Simulation summary

Q: What does r2SCAN give for TiMoPtAl in Pmmm?
A: The resistivity at 300 K is 38.8 μΩ cm.

Q: What does r2SCAN give for V2Pd in P4/nmm?
A: The resistivity at 300 K is 24.6 μΩ cm.

Task: estimate the r2SCAN result for NbTiN in P31m (on the lattice of NbVN) (remark: doubtful).
Answer: resistivity at 300 K 52.7 μΩ cm

Task: estimate the r2SCAN result for Ni2AuIn2 in P3m1.
Answer: resistivity at 300 K 10.4 μΩ cm

Q: What does PBEsol give for Heusler MgNi2In in Fm-3m?
A: The resistivity at 300 K is 6.3 μΩ cm.

Q: What does r2SCAN give for MgScAuPt in P4mm (on the lattice of MgScIrPt)?
A: The resistivity at 300 K is 12.2 μΩ cm.

Task: estimate the r2SCAN result for Ba2Zn2GeSn in P-6m2 (remark: doubtful).
Answer: resistivity at 300 K 65.8 μΩ cm

Q: What does r2SCAN give for MgInCu4 in F-43m?
A: The resistivity at 300 K is 8.7 μΩ cm.